Formula	Space group	System	Theory	Remark	Result
an extra Ir atom in amorphous MgAl2O4	-	charge +3, Fermi level at mid-gap, mean over cells' lowest sites	r2SCAN+rVV10 on r2SCAN geometries	not checked against measurements; a learned potential made the glass	solution energy with respect to elemental bulk Ir 6.01 eV; insertion energy relative to an isolated Ir atom -1.57 eV
tetragonal moly disilicide (MoSi2)	#139	Re_Mo center	PBEsol on r2SCAN geometries	not checked against measurements; may not be converged with the cell's size	solution energy of Re relative to bulk Re and bulk Mo 0.36 eV
cubic RuTi	#221	O at a vacancy trap on the Ti sublattice, O surrounded by 1 Ru and 4 Ti, one Ru transferred from the Ru to the Ti sublattice, including the cost of creating the vacancy, relative to O in gas-phase O2 and pure elemental Ti	r2SCAN+rVV10 on rescaled r2SCAN geometries	not checked against measurements	solution energy E_sol excluding zero-point energy 1.04 eV; heat of solution with the ZPE correction calculated in r2SCAN 1.08 eV
TaB2	P6/mmm	Ru on Ta's site	RPBE on r2SCAN geometries	not checked against measurements	solution energy of Ru relative to bulk Ru and bulk Ta 1.66 eV
interstitially incorporated In in amorphous Ni50Ta50	-	geometry-optimized from the largest cavities, site average	RPBE on r2SCAN geometries	not checked against measurements; a learned potential made the glass	solution energy with respect to elemental bulk In 1.22 eV; solution energy at the transition state of the lowest-barrier hop (bulk In reference) 2.88 eV
cubic trinickel silicide (Ni3Si)	#221	P_i center, minimum-energy position, for PH3 decomposing to dissolved P and free H2	r2SCAN+rVV10 on rescaled r2SCAN geometries	not checked against measurements; the small cell strains the interstitial, raising its energy	solution energy E_sol excluding zero-point energy 2.89 eV; heat of solution with the ZPE correction calculated in r2SCAN 2.73 eV
cubic gold dialuminide (AuAl2)	#225	vanadium substituting for Au	RPBE on r2SCAN geometries	not checked against measurements	solution energy of V relative to bulk V and bulk Au 3.12 eV
hexagonal Ti2AlN	#194	Os_Ti center	DFT (r2SCAN)	not checked against measurements	solution energy of Os relative to bulk Os and bulk Ti 2.75 eV
NiSi2	Fm-3m	interstitial F, most stable site, F next to 8 Si and 6 Ni, F taken from HF with release of H2	PBEsol on rescaled r2SCAN geometries	not checked against measurements	solution energy E_sol excluding zero-point energy 2.26 eV; heat of solution with the ZPE correction calculated in r2SCAN 2.18 eV
WC	P-6m2	Ir on W's site	optB86b-vdW on r2SCAN geometries	not checked against measurements	solution energy of Ir relative to bulk Ir and bulk W 1.96 eV
orthorhombic molybdenum mononitride (MoN)	#62	Br at a vacancy trap on the Mo sublattice, V_Mo-trapped Br, 5 Mo/6 N coordination, host N relaxed away from lattice sites, V_Mo formation counted, Br delivered by HBr with H2 evolved, pure Mo reference	PBEsol on rescaled r2SCAN geometries	not checked against measurements; the defect's cell may have distorted, which slightly raises its energy; the small cell strains the trapped impurity, raising its energy	solution energy E_sol excluding zero-point energy 7.23 eV; heat of solution with the ZPE correction calculated in r2SCAN 7.25 eV
interstitial W in fluorinated silica glass (SiOF) containing 7% F	-	q = +1 e, Fermi level in mid-gap, arithmetic mean over the global-minimum sites of the cells	DFT (r2SCAN)	not checked against measurements; the glass is a bond-switching model	solution energy with respect to elemental bulk W 6.11 eV; insertion energy relative to an isolated W atom -1.81 eV